Relaxed structures from a DFT study of Ni on Si's site at the threading edge (a-type) dislocation in SiC (P63mc)

They can include metastable forms and reference structures, such as a clean host or a free molecule. Learned potentials proposed many of the starting structures, and made any amorphous part.

The defect in the dipole's cell (C240NiSi239, charge -1, net moment 1 μB), relaxed in r2SCAN:
480
Lattice="13.9724 -16.1839 0.0157 16.7774 16.1839 -0.0009 0 0 10.0766" pbc="T T T"
Si 3.004 -3.273 0.005
Si 8.901 -3.331 0.008
Si 11.852 -3.199 0.007
Si 21.301 -2.897 0.05
Si 9.948 -0.523 0.006
Si 12.966 -0.446 0.006
Si 16.029 -0.388 0.013
Si 26.488 -0.401 0.013
Si 4.05 2.109 0.008
Si 7.652 2.099 0.021
Si 22.567 2.529 0.019
Si 19.828 2.556 0.014
Si 18.19 5.112 0.006
Si 24.186 5.051 0.009
Si 21.188 5.185 0.016
Si 19.652 7.719 0.005
Si 22.726 7.678 0.006
Si 4.803 -0.775 0.076
Si 7.11 -0.802 0.11
Si 19.171 -0.261 0.079
Si 23.317 -0.288 0.067
C 5.955 -3.476 1.85
C 14.847 -13.966 1.897
C 13.498 -11.273 1.896
C 16.629 -11.314 1.905
C 10.434 -11.242 1.889
C 8.997 -8.593 1.885
C 12.039 -8.602 1.891
C 15.117 -8.589 1.898
C 18.23 -8.572 1.902
C 21.332 -8.542 1.905
C 7.481 -6.011 1.877
C 10.501 -5.962 1.887
C 13.529 -5.903 1.894
C 16.615 -5.847 1.897
C 19.743 -5.749 1.906
C 22.889 -5.746 1.903
C 8.904 -3.364 1.885
C 3.018 -3.268 1.887
C 11.85 -3.224 1.895
C 14.883 -3.167 1.896
C 18.012 -3.064 1.9
C 24.588 -3.064 1.902
C 21.318 -2.987 1.924
C 7.291 -0.759 1.937
C 4.673 -0.686 1.925
C 1.834 -0.495 1.873
C 10.032 -0.544 1.885
C 12.973 -0.458 1.891
C 15.99 -0.397 1.9
C 26.529 -0.407 1.898
C 29.589 -0.444 1.896
C 19.012 -0.168 1.914
C 23.467 -0.235 1.928
C 4.11 2.095 1.894
C 7.511 2.059 1.902
C 10.783 2.215 1.893
C 13.89 2.296 1.885
C 25.514 2.332 1.88
C 28.52 2.254 1.89
C 16.87 2.388 1.869
C 19.784 2.533 1.874
C 22.592 2.493 1.883
C 5.822 4.814 1.89
C 8.981 4.887 1.898
C 12.107 4.976 1.891
C 15.165 5.033 1.884
C 24.193 5.03 1.883
C 18.172 5.091 1.881
C 21.184 5.13 1.884
C 22.722 7.646 1.881
C 10.469 7.677 1.89
C 13.563 7.7 1.887
C 16.615 7.711 1.884
C 19.651 7.688 1.882
C 21.197 10.213 1.876
C 18.175 10.327 1.883
C 12.048 10.394 1.885
C 15.135 10.376 1.884
C 16.813 13.03 1.886
C 13.754 13.064 1.885
Si 13.21 -14.86 2.524
Si 11.921 -12.16 2.523
Si 15.019 -12.184 2.521
Si 10.501 -9.488 2.524
Si 13.566 -9.493 2.524
Si 16.671 -9.495 2.522
Si 19.79 -9.507 2.521
Si 8.999 -6.861 2.524
Si 5.945 -6.824 2.523
Si 12.029 -6.836 2.523
Si 15.095 -6.784 2.522
Si 18.212 -6.718 2.521
Si 21.321 -6.671 2.521
Si 4.446 -4.254 2.515
Si 7.452 -4.296 2.516
Si 10.42 -4.211 2.521
Si 13.411 -4.117 2.522
Si 16.511 -4.033 2.521
Si 26.112 -3.993 2.528
Si 19.73 -3.852 2.523
Si 22.902 -3.876 2.522
Si 5.973 -1.776 2.51
Si 8.725 -1.618 2.521
Si 3.187 -1.507 2.532
Si 11.573 -1.438 2.519
Si 14.569 -1.376 2.516
Si 17.696 -1.267 2.51
Si 24.865 -1.281 2.53
Si 27.991 -1.342 2.526
Ni 21.52 -0.87 2.49
Si 5.721 0.969 2.468
Si 9.293 1.18 2.504
Si 2.371 1.253 2.502
Si 12.449 1.319 2.513
Si 15.49 1.383 2.513
Si 26.924 1.361 2.523
Si 18.427 1.519 2.49
Si 23.952 1.481 2.518
Si 4.212 3.913 2.497
Si 7.424 3.897 2.498
Si 10.598 4.021 2.509
Si 13.689 4.088 2.514
Si 25.655 4.083 2.521
Si 16.71 4.15 2.512
Si 19.701 4.244 2.525
Si 22.654 4.206 2.53
Si 8.929 6.728 2.511
Si 12.034 6.782 2.514
Si 15.102 6.808 2.517
Si 18.134 6.827 2.521
Si 21.181 6.837 2.527
Si 24.231 6.758 2.524
Si 19.662 9.409 2.522
Si 10.466 9.508 2.509
Si 13.579 9.49 2.515
Si 16.637 9.467 2.519
Si 15.247 12.149 2.516
Si 18.262 12.076 2.52
Si 17.057 14.804 2.514
Si 21.173 1.516 2.607
C 5.956 -1.864 4.327
C 21.912 -1.199 4.301
C 13.26 -14.865 4.424
C 11.943 -12.168 4.419
C 15.036 -12.187 4.421
C 10.507 -9.498 4.415
C 13.573 -9.499 4.42
C 16.676 -9.495 4.425
C 19.792 -9.519 4.431
C 9 -6.873 4.407
C 5.942 -6.833 4.404
C 12.027 -6.848 4.415
C 15.089 -6.791 4.423
C 18.211 -6.718 4.43
C 21.323 -6.682 4.431
C 4.44 -4.281 4.388
C 7.453 -4.327 4.392
C 10.415 -4.238 4.405
C 13.39 -4.132 4.418
C 16.491 -4.039 4.428
C 26.151 -4.008 4.431
C 22.966 -3.924 4.436
C 19.716 -3.84 4.437
C 8.752 -1.695 4.401
C 3.231 -1.529 4.407
C 11.53 -1.465 4.414
C 14.514 -1.4 4.413
C 28.054 -1.356 4.422
C 17.619 -1.291 4.406
C 24.971 -1.302 4.419
C 5.66 1.053 4.413
C 9.264 1.178 4.421
C 2.409 1.258 4.414
C 12.388 1.308 4.418
C 15.414 1.375 4.416
C 23.989 1.446 4.408
C 26.976 1.351 4.419
C 18.313 1.577 4.398
C 21.118 1.6 4.438
C 4.215 3.923 4.408
C 7.414 3.87 4.412
C 10.581 4.009 4.413
C 13.663 4.075 4.414
C 25.668 4.068 4.416
C 16.677 4.155 4.411
C 22.664 4.2 4.409
C 19.668 4.266 4.404
C 8.922 6.713 4.415
C 12.029 6.771 4.415
C 15.094 6.802 4.412
C 18.122 6.83 4.406
C 21.177 6.833 4.405
C 24.234 6.754 4.41
C 19.66 9.4 4.4
C 10.477 9.492 4.416
C 13.589 9.48 4.413
C 16.643 9.463 4.407
C 15.277 12.139 4.409
C 18.282 12.067 4.4
C 17.112 14.789 4.41
Si 14.874 -13.972 5.044
Si 10.44 -11.26 5.045
Si 13.509 -11.282 5.042
Si 16.635 -11.315 5.037
Si 8.997 -8.606 5.044
Si 12.04 -8.614 5.043
Si 15.118 -8.594 5.041
Si 18.234 -8.571 5.041
Si 21.331 -8.543 5.042
Si 7.478 -6.032 5.043
Si 10.496 -5.98 5.043
Si 13.519 -5.914 5.042
Si 16.61 -5.849 5.042
Si 19.756 -5.729 5.038
Si 22.899 -5.748 5.042
Si 5.951 -3.522 5.046
Si 8.894 -3.42 5.048
Si 3.043 -3.284 5.034
Si 11.823 -3.242 5.041
Si 14.856 -3.177 5.041
Si 18.004 -3.063 5.046
Si 24.633 -3.066 5.045
Si 21.401 -2.915 5.01
Si 4.787 -0.703 5
Si 12.907 -0.47 5.046
Si 15.901 -0.387 5.044
Si 26.589 -0.419 5.04
Si 23.499 -0.305 4.984
Si 7.501 2.018 5.036
Si 4.107 2.11 5.019
Si 10.755 2.21 5.037
Si 28.548 2.241 5.045
Si 13.844 2.284 5.042
Si 25.521 2.297 5.048
Si 22.587 2.441 5.045
Si 19.737 2.534 5.047
Si 5.82 4.807 5.027
Si 8.97 4.869 5.025
Si 12.093 4.966 5.033
Si 15.147 5.029 5.039
Si 24.195 5.012 5.045
Si 18.154 5.092 5.042
Si 21.18 5.105 5.037
Si 22.718 7.632 5.043
Si 10.467 7.669 5.03
Si 13.562 7.694 5.035
Si 16.612 7.708 5.038
Si 19.65 7.677 5.04
Si 21.195 10.197 5.041
Si 18.184 10.32 5.036
Si 12.061 10.388 5.032
Si 15.147 10.371 5.035
Si 16.845 13.021 5.034
Si 13.79 13.06 5.031
Si 7.265 -1.018 5.095
Si 9.963 -0.561 5.062
Si 1.909 -0.504 5.054
Si 29.649 -0.453 5.05
Si 18.774 -0.056 5.08
Si 16.805 2.402 5.053
C 14.865 -13.967 6.939
C 13.504 -11.27 6.932
C 16.628 -11.307 6.933
C 10.44 -11.244 6.93
C 9.005 -8.578 6.925
C 12.04 -8.595 6.93
C 15.116 -8.585 6.935
C 18.234 -8.575 6.94
C 21.333 -8.545 6.941
C 7.484 -5.998 6.917
C 10.494 -5.945 6.925
C 13.521 -5.896 6.932
C 16.613 -5.847 6.939
C 19.749 -5.739 6.939
C 22.877 -5.728 6.944
C 5.951 -3.499 6.907
C 3.037 -3.28 6.904
C 8.869 -3.349 6.914
C 11.815 -3.218 6.926
C 14.862 -3.164 6.932
C 18.003 -3.067 6.942
C 24.591 -3.057 6.946
C 21.305 -2.844 6.933
C 5.13 -0.784 6.874
C 6.771 -0.808 6.888
C 2.033 -0.509 6.937
C 9.807 -0.547 6.939
C 12.872 -0.465 6.931
C 15.912 -0.409 6.927
C 26.594 -0.416 6.932
C 29.675 -0.45 6.938
C 18.938 -0.301 6.898
C 23.537 -0.332 6.889
C 4.107 2.114 6.923
C 7.587 2.091 6.934
C 10.798 2.23 6.933
C 28.542 2.249 6.934
C 13.877 2.295 6.933
C 25.52 2.307 6.934
C 16.866 2.368 6.936
C 22.631 2.547 6.908
C 19.74 2.581 6.911
C 5.831 4.798 6.928
C 8.996 4.903 6.92
C 12.111 4.987 6.926
C 15.165 5.035 6.927
C 18.159 5.116 6.921
C 24.207 5.055 6.924
C 21.182 5.171 6.907
C 10.468 7.687 6.926
C 13.565 7.707 6.926
C 16.613 7.726 6.922
C 19.646 7.708 6.916
C 22.723 7.669 6.918
C 21.195 10.222 6.914
C 18.18 10.337 6.916
C 12.05 10.402 6.927
C 15.143 10.386 6.923
C 16.843 13.033 6.918
C 13.774 13.069 6.921
Si 4.576 -2.493 7.545
Si 22.328 0.847 7.55
Si 7.389 5.778 7.549
Si 16.52 -13.11 7.566
Si 13.354 -13.048 7.565
Si 11.989 -10.368 7.564
Si 15.082 -10.389 7.562
Si 18.228 -10.429 7.563
Si 8.962 -10.315 7.566
Si 7.488 -7.714 7.564
Si 10.521 -7.703 7.564
Si 13.567 -7.688 7.562
Si 16.662 -7.668 7.562
Si 19.776 -7.606 7.562
Si 22.874 -7.579 7.566
Si 5.955 -5.183 7.564
Si 8.961 -5.096 7.567
Si 11.967 -5.003 7.562
Si 15.025 -4.963 7.562
Si 18.135 -4.882 7.562
Si 24.482 -4.854 7.566
Si 21.307 -4.76 7.56
Si 7.34 -2.545 7.569
Si 10.246 -2.329 7.563
Si 13.259 -2.256 7.56
Si 16.334 -2.198 7.561
Si 26.245 -2.187 7.566
Si 19.515 -2.061 7.558
Si 23.062 -2.065 7.568
Si 3.753 0.341 7.564
Si 8.089 0.338 7.584
Si 0.555 0.446 7.557
Si 11.236 0.453 7.567
Si 14.298 0.514 7.567
Si 25.146 0.539 7.561
Si 28.201 0.481 7.567
Si 17.296 0.603 7.578
Si 20.117 0.899 7.559
Si 5.84 2.929 7.566
Si 9.128 3.095 7.555
Si 12.282 3.195 7.559
Si 27.071 3.174 7.566
Si 15.323 3.259 7.568
Si 24.126 3.323 7.569
Si 18.258 3.386 7.572
Si 21.196 3.475 7.562
Si 10.522 5.867 7.552
Si 13.616 5.921 7.557
Si 16.645 5.973 7.561
Si 19.661 5.991 7.564
Si 22.715 5.954 7.565
Si 21.188 8.509 7.561
Si 12.019 8.604 7.553
Si 15.097 8.615 7.556
Si 18.142 8.592 7.558
Si 19.725 11.158 7.556
Si 13.629 11.29 7.553
Si 16.7 11.264 7.555
Si 18.418 13.902 7.554
Si 15.373 13.961 7.551
C 8.953 -10.307 9.448
C 7.491 -7.696 9.444
C 5.959 -5.151 9.435
C 8.978 -5.077 9.45
C 4.519 -2.479 9.428
C 7.397 -2.503 9.435
C 3.565 0.368 9.433
C 8.286 0.376 9.441
C 11.345 0.475 9.449
C 20.408 0.887 9.437
C 22.035 0.858 9.44
C 27.039 3.19 9.45
C 15.367 3.275 9.448
C 24.095 3.328 9.441
C 18.304 3.386 9.439
C 21.203 3.524 9.427
C 16.659 5.978 9.447
C 19.665 6.01 9.442
C 22.719 5.975 9.442
C 21.193 8.523 9.442
C 15.096 8.621 9.449
C 18.139 8.601 9.446
C 19.712 11.166 9.446
C 13.613 11.297 9.449
C 16.685 11.274 9.448
C 18.37 13.913 9.445
C 15.328 13.969 9.447
C 14.432 -15.725 9.457
C 16.493 -13.101 9.469
C 13.321 -13.037 9.46
C 11.978 -10.357 9.456
C 15.073 -10.381 9.464
C 18.229 -10.433 9.469
C 10.522 -7.693 9.452
C 13.569 -7.677 9.459
C 16.665 -7.663 9.464
C 19.774 -7.603 9.468
C 22.875 -7.58 9.469
C 11.983 -4.986 9.457
C 15.04 -4.95 9.46
C 18.145 -4.874 9.464
C 24.469 -4.852 9.466
C 21.305 -4.771 9.465
C 10.296 -2.305 9.452
C 13.307 -2.238 9.457
C 16.381 -2.182 9.462
C 26.2 -2.182 9.465
C 19.566 -2.056 9.479
C 23.008 -2.075 9.482
C 14.392 0.531 9.456
C 28.123 0.492 9.459
C 17.447 0.609 9.452
C 25.025 0.555 9.459
C 5.845 2.886 9.463
C 9.161 3.11 9.463
C 12.323 3.211 9.456
C 7.391 5.776 9.457
C 10.533 5.875 9.456
C 13.63 5.931 9.451
C 12.018 8.609 9.452
Si 14.814 -13.962 10.083
Si 13.484 -11.263 10.082
Si 16.612 -11.303 10.084
Si 10.419 -11.236 10.082
Si 8.996 -8.573 10.083
Si 12.035 -8.588 10.081
Si 15.113 -8.578 10.081
Si 18.234 -8.571 10.081
Si 21.333 -8.537 10.083
Si 7.483 -5.978 10.082
Si 10.503 -5.938 10.082
Si 13.533 -5.884 10.08
Si 16.625 -5.835 10.079
Si 19.752 -5.74 10.085
Si 22.874 -5.727 10.084
Si 5.951 -3.436 10.064
Si 14.899 -3.145 10.081
Si 18.039 -3.047 10.082
Si 24.555 -3.04 10.088
Si 1.9 -0.497 10.067
Si 29.588 -0.44 10.086
Si 10.855 2.243 10.078
Si 13.941 2.308 10.077
Si 25.464 2.318 10.081
Si 28.488 2.257 10.082
Si 16.94 2.375 10.073
Si 5.832 4.797 10.067
Si 9.012 4.916 10.075
Si 12.133 4.998 10.075
Si 15.19 5.044 10.076
Si 10.474 7.695 10.07
Si 13.569 7.717 10.073
Si 16.619 7.727 10.078
Si 21.199 10.242 10.079
Si 18.169 10.341 10.078
Si 12.038 10.414 10.07
Si 15.13 10.394 10.074
Si 16.805 13.045 10.076
Si 13.735 13.082 10.072

The defect in the dipole's cell (C240NiSi239, charge -2, net moment 2 μB), relaxed in r2SCAN:
480
Lattice="13.9724 -16.1839 0.0157 16.7774 16.1839 -0.0009 0 0 10.0766" pbc="T T T"
Si 19.752 -5.748 0.024
Si 22.866 -5.731 0.021
Si 3.001 -3.274 0.004
Si 8.9 -3.328 0.008
Si 11.852 -3.196 0.008
Si 14.9 -3.144 0.009
Si 18.039 -3.048 0.02
Si 24.543 -3.033 0.028
Si 9.947 -0.522 0.005
Si 12.968 -0.446 0.006
Si 16.035 -0.391 0.011
Si 26.488 -0.394 0.021
Si 4.052 2.106 0.009
Si 7.655 2.098 0.021
Si 13.727 13.085 0
Si 21.293 -2.914 0.088
Si 4.8 -0.777 0.076
Si 7.106 -0.801 0.11
Si 19.197 -0.269 0.122
Si 23.319 -0.279 0.093
C 5.951 -3.477 1.848
C 22.634 2.54 1.837
C 19.739 2.586 1.826
C 14.85 -13.968 1.897
C 13.501 -11.272 1.896
C 16.629 -11.321 1.906
C 10.442 -11.232 1.886
C 9.003 -8.583 1.881
C 12.042 -8.597 1.891
C 15.116 -8.591 1.9
C 18.224 -8.586 1.907
C 21.33 -8.551 1.91
C 7.481 -6.007 1.875
C 10.501 -5.956 1.887
C 13.527 -5.903 1.896
C 16.61 -5.852 1.902
C 19.725 -5.776 1.921
C 22.891 -5.76 1.915
C 8.9 -3.359 1.885
C 3.015 -3.269 1.886
C 11.846 -3.221 1.896
C 14.878 -3.168 1.901
C 18.004 -3.064 1.911
C 21.287 -3.101 1.909
C 24.576 -3.056 1.916
C 7.282 -0.757 1.938
C 4.669 -0.69 1.924
C 1.834 -0.497 1.873
C 10.026 -0.542 1.885
C 12.966 -0.456 1.891
C 15.976 -0.397 1.894
C 26.549 -0.403 1.904
C 29.595 -0.443 1.897
C 23.563 -0.169 1.892
C 4.113 2.09 1.895
C 7.515 2.057 1.903
C 10.785 2.215 1.893
C 13.89 2.296 1.883
C 28.527 2.258 1.889
C 16.863 2.396 1.863
C 25.527 2.356 1.879
C 5.822 4.808 1.892
C 8.982 4.883 1.9
C 12.108 4.973 1.891
C 15.162 5.036 1.881
C 18.158 5.109 1.869
C 21.186 5.144 1.872
C 24.208 5.05 1.873
C 10.469 7.67 1.894
C 13.561 7.701 1.887
C 16.609 7.718 1.88
C 19.648 7.693 1.876
C 22.724 7.654 1.875
C 21.195 10.215 1.873
C 18.171 10.329 1.881
C 12.043 10.396 1.891
C 15.131 10.378 1.885
C 16.809 13.03 1.886
C 13.75 13.065 1.89
C 19.001 -0.148 1.989
Si 13.211 -14.86 2.524
Si 11.924 -12.157 2.521
Si 15.02 -12.187 2.521
Si 10.505 -9.482 2.522
Si 13.567 -9.492 2.524
Si 16.669 -9.502 2.525
Si 19.788 -9.512 2.525
Si 9 -6.854 2.522
Si 5.944 -6.819 2.52
Si 12.03 -6.832 2.524
Si 15.093 -6.786 2.526
Si 18.207 -6.731 2.528
Si 21.315 -6.675 2.529
Si 4.442 -4.253 2.514
Si 7.45 -4.294 2.515
Si 10.417 -4.206 2.522
Si 13.409 -4.116 2.525
Si 16.509 -4.035 2.528
Si 26.097 -3.986 2.535
Si 19.731 -3.865 2.538
Si 22.868 -3.873 2.535
Si 5.968 -1.779 2.51
Si 8.72 -1.612 2.521
Si 3.184 -1.509 2.531
Si 11.568 -1.435 2.521
Si 14.561 -1.376 2.521
Si 17.659 -1.268 2.536
Si 24.855 -1.261 2.534
Si 27.994 -1.34 2.529
Si 5.73 0.961 2.466
Si 9.298 1.184 2.504
Si 2.373 1.251 2.502
Si 12.451 1.319 2.513
Si 15.491 1.381 2.513
Si 26.928 1.366 2.52
Si 18.414 1.54 2.504
Si 23.968 1.484 2.51
Si 21.172 1.749 2.549
Si 4.214 3.908 2.499
Si 7.426 3.894 2.499
Si 10.6 4.02 2.509
Si 13.689 4.085 2.513
Si 25.665 4.094 2.516
Si 16.705 4.151 2.509
Si 22.67 4.241 2.517
Si 19.687 4.279 2.511
Si 8.928 6.725 2.514
Si 12.033 6.779 2.515
Si 15.098 6.808 2.515
Si 18.126 6.837 2.515
Si 21.18 6.848 2.519
Si 24.237 6.772 2.518
Si 19.659 9.413 2.518
Si 10.461 9.505 2.515
Si 13.572 9.492 2.517
Si 16.631 9.47 2.518
Si 18.257 12.076 2.519
Si 15.239 12.151 2.518
Si 17.058 14.804 2.514
Ni 20.681 -0.352 3.404
C 5.951 -1.866 4.327
C 21.144 1.655 4.328
C 13.261 -14.866 4.424
C 11.944 -12.167 4.418
C 15.036 -12.19 4.422
C 10.508 -9.495 4.413
C 13.571 -9.501 4.42
C 16.673 -9.502 4.428
C 19.79 -9.525 4.435
C 8.999 -6.868 4.405
C 5.941 -6.828 4.4
C 12.024 -6.847 4.415
C 15.083 -6.798 4.426
C 18.203 -6.73 4.437
C 21.318 -6.687 4.44
C 4.437 -4.281 4.387
C 7.45 -4.324 4.391
C 10.41 -4.234 4.405
C 13.382 -4.135 4.42
C 16.477 -4.054 4.434
C 26.146 -4.009 4.438
C 8.744 -1.69 4.402
C 3.227 -1.531 4.406
C 11.521 -1.463 4.416
C 14.493 -1.401 4.417
C 28.051 -1.356 4.425
C 17.536 -1.304 4.42
C 24.956 -1.303 4.429
C 5.664 1.045 4.413
C 9.266 1.18 4.421
C 2.41 1.255 4.415
C 12.389 1.307 4.418
C 15.418 1.364 4.414
C 23.995 1.441 4.406
C 26.979 1.352 4.417
C 18.326 1.55 4.397
C 4.216 3.918 4.41
C 7.415 3.868 4.414
C 10.583 4.007 4.414
C 13.666 4.07 4.413
C 16.681 4.143 4.407
C 25.671 4.073 4.412
C 22.671 4.212 4.396
C 19.671 4.266 4.391
C 8.922 6.709 4.419
C 12.03 6.767 4.416
C 15.094 6.798 4.41
C 18.121 6.83 4.4
C 21.177 6.838 4.396
C 24.236 6.763 4.403
C 19.658 9.401 4.397
C 10.476 9.486 4.422
C 13.587 9.478 4.415
C 16.64 9.463 4.406
C 15.273 12.139 4.411
C 18.278 12.066 4.4
C 17.109 14.788 4.411
C 22.959 -3.931 4.454
C 19.703 -3.849 4.457
C 21.851 -1.184 4.59
Si 18.907 -0.169 4.939
Si 14.874 -13.974 5.045
Si 10.442 -11.257 5.042
Si 13.509 -11.283 5.042
Si 16.634 -11.319 5.039
Si 8.999 -8.601 5.041
Si 12.04 -8.612 5.042
Si 15.116 -8.597 5.043
Si 18.231 -8.575 5.046
Si 21.33 -8.543 5.047
Si 7.476 -6.029 5.041
Si 10.494 -5.976 5.043
Si 13.517 -5.915 5.044
Si 16.605 -5.856 5.048
Si 19.747 -5.73 5.048
Si 5.947 -3.521 5.045
Si 8.89 -3.415 5.047
Si 3.039 -3.285 5.033
Si 11.82 -3.239 5.042
Si 14.849 -3.178 5.043
Si 4.782 -0.706 5
Si 12.905 -0.474 5.045
Si 15.912 -0.415 5.043
Si 26.58 -0.421 5.042
Si 23.482 -0.32 5.026
Si 7.509 2.02 5.038
Si 4.109 2.107 5.02
Si 10.761 2.209 5.037
Si 28.547 2.24 5.044
Si 13.855 2.276 5.04
Si 25.524 2.296 5.044
Si 16.824 2.375 5.049
Si 22.609 2.447 5.02
Si 19.733 2.521 5.021
Si 5.821 4.806 5.029
Si 8.973 4.869 5.027
Si 12.098 4.963 5.033
Si 15.152 5.02 5.035
Si 24.201 5.021 5.038
Si 18.153 5.088 5.034
Si 21.181 5.107 5.026
Si 22.718 7.635 5.037
Si 10.467 7.667 5.033
Si 13.561 7.692 5.035
Si 16.61 7.706 5.035
Si 19.648 7.677 5.034
Si 21.192 10.198 5.038
Si 18.18 10.319 5.034
Si 12.056 10.388 5.037
Si 15.142 10.371 5.036
Si 16.839 13.021 5.035
Si 13.783 13.06 5.034
Si 22.896 -5.749 5.05
Si 17.983 -3.063 5.052
Si 24.62 -3.068 5.053
Si 21.402 -2.925 5.067
Si 7.256 -1.007 5.092
Si 9.96 -0.56 5.063
Si 1.906 -0.506 5.055
Si 29.644 -0.454 5.052
C 14.867 -13.968 6.939
C 13.506 -11.27 6.932
C 16.628 -11.312 6.934
C 10.444 -11.24 6.927
C 9.006 -8.573 6.921
C 12.041 -8.593 6.929
C 15.115 -8.589 6.937
C 18.232 -8.584 6.945
C 21.332 -8.552 6.946
C 7.482 -5.996 6.915
C 10.493 -5.942 6.924
C 13.519 -5.897 6.934
C 16.609 -5.853 6.946
C 19.743 -5.753 6.949
C 5.949 -3.499 6.906
C 3.034 -3.281 6.903
C 8.866 -3.346 6.914
C 11.813 -3.216 6.927
C 14.858 -3.167 6.935
C 5.126 -0.786 6.874
C 6.768 -0.808 6.888
C 2.032 -0.51 6.937
C 9.805 -0.546 6.94
C 12.872 -0.465 6.933
C 15.914 -0.415 6.931
C 26.603 -0.415 6.934
C 29.677 -0.45 6.94
C 18.957 -0.32 6.85
C 23.57 -0.324 6.926
C 4.109 2.111 6.924
C 7.59 2.089 6.935
C 10.801 2.229 6.933
C 13.882 2.29 6.93
C 25.53 2.312 6.927
C 28.546 2.251 6.933
C 16.873 2.352 6.932
C 22.637 2.549 6.886
C 19.754 2.568 6.89
C 5.832 4.793 6.931
C 8.998 4.899 6.922
C 12.113 4.983 6.925
C 15.168 5.028 6.923
C 18.162 5.112 6.911
C 24.211 5.062 6.914
C 21.184 5.173 6.894
C 10.469 7.681 6.929
C 13.566 7.704 6.926
C 16.612 7.724 6.918
C 19.646 7.709 6.91
C 22.723 7.673 6.913
C 21.193 10.223 6.911
C 18.177 10.337 6.914
C 12.047 10.4 6.932
C 15.14 10.386 6.924
C 16.84 13.033 6.919
C 13.77 13.069 6.926
C 22.876 -5.739 6.952
C 17.996 -3.074 6.954
C 24.587 -3.058 6.956
C 21.297 -2.89 6.983
Si 4.573 -2.494 7.544
Si 20.125 0.872 7.54
Si 21.201 3.472 7.54
Si 16.521 -13.113 7.567
Si 13.356 -13.049 7.565
Si 11.992 -10.366 7.562
Si 15.083 -10.39 7.563
Si 18.229 -10.432 7.566
Si 8.966 -10.311 7.561
Si 7.488 -7.712 7.56
Si 10.522 -7.699 7.562
Si 13.568 -7.688 7.564
Si 16.662 -7.67 7.567
Si 19.774 -7.61 7.569
Si 22.874 -7.582 7.573
Si 5.953 -5.183 7.562
Si 8.961 -5.093 7.566
Si 11.968 -5.001 7.562
Si 15.025 -4.964 7.565
Si 18.135 -4.886 7.571
Si 24.475 -4.855 7.575
Si 21.302 -4.777 7.585
Si 7.337 -2.543 7.568
Si 10.245 -2.327 7.563
Si 13.26 -2.255 7.561
Si 16.335 -2.202 7.566
Si 26.238 -2.185 7.573
Si 19.516 -2.065 7.569
Si 23.055 -2.068 7.596
Si 3.752 0.339 7.565
Si 8.089 0.337 7.584
Si 0.554 0.445 7.558
Si 11.24 0.452 7.567
Si 14.309 0.508 7.565
Si 25.162 0.544 7.574
Si 28.202 0.48 7.569
Si 17.334 0.571 7.557
Si 22.344 0.849 7.554
Si 5.842 2.927 7.567
Si 9.133 3.093 7.556
Si 12.289 3.191 7.558
Si 15.332 3.248 7.562
Si 27.075 3.177 7.564
Si 24.134 3.326 7.551
Si 18.263 3.374 7.55
Si 7.391 5.776 7.552
Si 10.524 5.864 7.554
Si 13.619 5.917 7.555
Si 16.646 5.968 7.555
Si 19.661 5.988 7.554
Si 22.716 5.955 7.556
Si 21.186 8.509 7.556
Si 12.017 8.602 7.556
Si 15.095 8.614 7.555
Si 18.14 8.591 7.554
Si 19.722 11.158 7.555
Si 13.623 11.291 7.556
Si 16.695 11.263 7.554
Si 18.415 13.901 7.554
Si 15.368 13.961 7.554
C 8.96 -10.299 9.442
C 7.492 -7.693 9.44
C 5.957 -5.151 9.433
C 8.977 -5.074 9.449
C 4.517 -2.481 9.427
C 7.394 -2.503 9.435
C 3.564 0.366 9.433
C 8.283 0.374 9.441
C 11.344 0.475 9.449
C 20.416 0.884 9.438
C 22.047 0.869 9.437
C 27.047 3.198 9.447
C 15.37 3.271 9.444
C 24.109 3.34 9.42
C 18.299 3.39 9.415
C 21.206 3.532 9.405
C 16.657 5.979 9.44
C 19.664 6.013 9.432
C 22.722 5.98 9.433
C 21.192 8.525 9.438
C 15.093 8.622 9.448
C 18.136 8.602 9.442
C 19.709 11.165 9.444
C 16.681 11.274 9.448
C 18.367 13.912 9.445
C 15.326 13.97 9.449
C 14.435 -15.725 9.457
C 16.495 -13.105 9.47
C 13.326 -13.035 9.459
C 11.983 -10.353 9.454
C 15.075 -10.382 9.465
C 18.229 -10.44 9.472
C 10.525 -7.688 9.45
C 13.571 -7.676 9.46
C 16.666 -7.667 9.469
C 19.771 -7.615 9.474
C 22.875 -7.589 9.475
C 11.983 -4.984 9.457
C 15.04 -4.951 9.463
C 18.145 -4.879 9.474
C 24.463 -4.852 9.476
C 21.302 -4.796 9.473
C 10.294 -2.303 9.453
C 13.305 -2.238 9.459
C 16.378 -2.186 9.467
C 26.197 -2.177 9.473
C 19.562 -2.056 9.501
C 23.002 -2.071 9.507
C 14.393 0.53 9.454
C 28.13 0.496 9.46
C 17.464 0.597 9.458
C 25.045 0.572 9.454
C 5.846 2.881 9.464
C 9.163 3.106 9.464
C 12.326 3.208 9.455
C 7.391 5.769 9.459
C 10.535 5.87 9.458
C 13.631 5.93 9.45
C 12.016 8.608 9.455
C 13.608 11.298 9.452
Si 14.816 -13.963 10.084
Si 13.487 -11.263 10.082
Si 16.614 -11.306 10.085
Si 10.425 -11.232 10.079
Si 9 -8.568 10.079
Si 12.039 -8.585 10.081
Si 15.116 -8.579 10.083
Si 18.234 -8.577 10.086
Si 21.332 -8.542 10.088
Si 7.483 -5.975 10.08
Si 10.504 -5.934 10.081
Si 13.535 -5.882 10.082
Si 16.627 -5.835 10.086
Si 5.949 -3.436 10.063
Si 1.899 -0.498 10.067
Si 29.588 -0.438 10.088
Si 10.859 2.242 10.078
Si 13.945 2.304 10.075
Si 25.472 2.322 10.078
Si 28.492 2.259 10.081
Si 16.946 2.367 10.064
Si 22.582 2.543 10.058
Si 19.823 2.563 10.051
Si 5.833 4.793 10.069
Si 9.014 4.913 10.076
Si 12.134 4.996 10.074
Si 15.19 5.041 10.072
Si 18.187 5.113 10.069
Si 24.193 5.058 10.073
Si 21.189 5.189 10.078
Si 10.472 7.692 10.074
Si 13.566 7.716 10.073
Si 16.615 7.727 10.074
Si 19.649 7.72 10.076
Si 22.727 7.682 10.076
Si 21.196 10.242 10.076
Si 18.165 10.341 10.076
Si 12.029 10.416 10.075
Si 15.124 10.395 10.074
Si 16.8 13.045 10.076
